Computed values

Crystal; Symmetry; Case; Theory; Remark; Result
CsTbZnSe3; Cmcm; interstitial H, in the growth that favours it most; r2SCAN+rVV10 with HSE06 band edges; -; "formation energy with Fermi level at valence band top (charge +1) 0.52 eV; formation energy with Fermi level at valence band top (charge 0) 2.67 eV; formation energy with Fermi level at valence band top (charge -1) 3.92 eV"
pentahydroborite (CaB₂O(OH)₆·2H₂O); -; (001) slab, outermost layer H, subsurface H, O (out of OH), H, H (out of OH) and O; r2SCAN+rVV10; -; surface energy 0.50 J/m2
cadmium palladium fluoride CdPdF₆; R3̄, no. 148; Y on the Cd site; r2SCAN with HSE06 band edges; further charges may be stable; "transition level above valence band (+1/0) 2.33 eV; transition level below conduction band (+1/0) 1.75 eV"
zircon-type YPO₄; -; S on the O site; r2SCAN with HSE06 band edges; further charges may be stable; emission width at 300 K (electron capture at charge +2) 1.12 eV
zinc-blende BeS; F-43m; (211) surface, ending in half a plane of BeS over BeS; r²SCAN; -; "mean surface energy 1.10 J/m²; filled surface states above valence top 1.43 eV; empty surface states below conduction bottom 0.38 eV; mean tensile surface stress averaged over directions -0.1 N/m"
calcium yttrium vanadium oxide Ca₃YV₄O₁₂; Pm, no. 6; -; r²SCAN; -; formation energy -3.10 eV/atom
Mg-Ni compound Mg₄Ni; I4/m, no. 87; (310) slab, outermost layer Mg, subsurface Mg; r²SCAN; -; outer atoms move out from slab middle (Mg) -0.14 Å
CdLiCsP₂O₇; Pmc2₁, no. 26; (210) slab, outermost layer a half-occupied layer of O, subsurface a half-occupied layer of Cs₂Li₄O₄, a half-occupied layer of O and O, from the bulk band edges; r²SCAN; -; ionization potential 6.92 eV
magnesium manganese oxide MgMn₂O₄; Cm, no. 8; (111̄) slab, outermost layer a half-occupied layer of Mg, subsurface Mn₂O₄, from the bulk band edges; HSE; -; electron affinity 3.48 eV
Dy-Cu-Ag compound DyCu₄Ag; F4̄3m, no. 216; (100) slab, outermost layer a half-occupied layer of Ag, subsurface 2 Cu; r²SCAN; -; work function 4.28 eV
rock-salt InSe; Fm-3m; (100) surface, ending in InSe over InSe; r²SCAN; -; tensile surface stress averaged over directions 1.7 N/m
Pd₁₋ₓPtₓ (x = 0.254); Fm3̄m, no. 225; substitutionally disordered alloy; r²SCAN; -; formation energy -0.02 eV/atom
WCoP2; P63/mmc; (10-14) surface, ending in P over P and W2Co2; r²SCAN; -; tensile surface stress averaged over directions 4.3 N/m
CoSb₂O₄; P4₂/m, no. 84; (210) slab, outermost layer 2 O (out of SbO₂), subsurface Sb (out of SbO₂), Sb (out of SbO₂), O, O (out of SbO₂) and 2 Co and, on the other side, outermost layer SbO₂, subsurface SbO₂, SbO (out of SbO₂), O, Co₂Sb₂, O, O, 2 O (out of SbO₂), 2 O (out of SbO₂), Sb (out of SbO₂) and 2 Co; r2SCAN+U; -; "mean surface energy 0.40 J/m²; filled surface states above valence top 0.71 eV; mean tensile surface stress averaged over directions 0.2 N/m"
zinc telluride ZnTe; -; Auᵢ migration, charge state -1; RPA+ on HSE06's orbitals; this method missed its lab check; migration barrier (in all three dimensions) 0.49 eV
titanium platinum aluminum antimonide Ti₂Pt₂AlSb; I4̄2d, no. 122; (001) slab, outermost layer Ti₂AlSb, subsurface 2 Pt, from the bulk band edges; r²SCAN; -; electron affinity 3.57 eV
BiAg₂SbSe₄; Imma, no. 74; Bi vacancy; r2SCAN with HSE06 band edges; -; "transition level above valence band (0/-1) 0.00 eV; transition level below conduction band (0/-1) 0.66 eV; transition level above valence band (-1/-2) 0.00 eV; transition level below conduction band (-1/-2) 0.66 eV; transition level above valence band (-2/-3) 0.01 eV; transition level below conduction band (-2/-3) 0.65 eV"
lithium barium ruthenium oxide LiBa₃Ru₂O₉; Cmcm, no. 63; (001) slab, outermost layer a half-occupied layer of Li, subsurface BaO₃, from the bulk band edges; HSE; -; ionization potential 4.62 eV
PdHfF6; Fm-3m; (100) surface, ending in F over PdHfF4, from the bulk band edges; r²SCAN; -; ionization potential 8.64 eV
USe2O7; P-1; -; r2SCAN+rVV10; -; "layer spacing in the crystal 5.32 Å; shortest contact between layers 2.90 Å"
Nb2PtGa3; P63/mmc; (0001) surface, ending in half a plane of Ga over Nb; r²SCAN; -; surface energy 2.01 J/m2
CaGeSiO5; C2/c; Ca on Ge's site; HSE; -; "transition level above valence band (+1/-1) 0.75 eV; transition level below conduction band (+1/-1) 4.97 eV; transition level above valence band (-1/-2) 1.66 eV; transition level below conduction band (-1/-2) 4.06 eV"
zinc-blende AlP; -; Be on the Al site, at the chemical potential limit most favorable to the defect; r2SCAN with HSE06 band edges; -; formation energy with Fermi level in mid gap 0.54 eV
Ru₂CaGeP; I4mm, no. 107; (101) slab, outermost layer Ge, subsurface Ru; r²SCAN; -; work function 4.65 eV
Mo-Al compound Mo₃Al₈; C2/m, no. 12; isolated Si solute atom; r²SCAN; it replaces Al; "heat of solution at saturation 0.27 eV; change of volume -2.8 Å³ per solute atom"
bowieite (Rh₂S₃); -; (010) slab, outermost layer S, subsurface 2 S, from the bulk band edges; HSE; -; electron affinity 5.09 eV
SrIrIn6; Pmma; (100) surface, ending in half a plane of In over In; r²SCAN; -; work function 4.27 eV
Ti2FeRhSb2; R3m; (01-12) surface, ending in 2 Sb over FeRh and, on the other side, ending in 2 Ti over FeRh; r²SCAN; -; "mean surface energy 1.66 J/m²; mean tensile surface stress averaged over directions 0.6 N/m"
Ca3Al2N4; C2/c; N vacancy, site 8f at 0.16 0.07 0.58; HSE; further charges may be stable; "transition level above valence band (+3/+2) 0.47 eV; transition level below conduction band (+3/+2) 3.28 eV; transition level above valence band (+2/+1) 1.05 eV; transition level below conduction band (+2/+1) 2.69 eV"
lanthanum chromium nitride La₃CrN₅; I4/mcm, no. 140; (112) slab, outermost layer a half-occupied layer of La, subsurface N, from the bulk band edges; r²SCAN; -; electron affinity 1.27 eV
Rb2Se3; Cmc21; (010) surface, ending in Rb over Rb and 2 Se; r2SCAN+rVV10; -; calculated gap at face 0.71 eV
Sc₂Se₂S; C2/m, no. 12; S vacancy, at the chemical potential limit most favorable to the defect; r2SCAN with HSE06 band edges; further charges may be stable; "formation energy with Fermi level at valence band top (charge +2) -0.42 eV; formation energy with Fermi level at valence band top (charge +1) 1.06 eV; formation energy with Fermi level at valence band top (charge 0) 2.58 eV"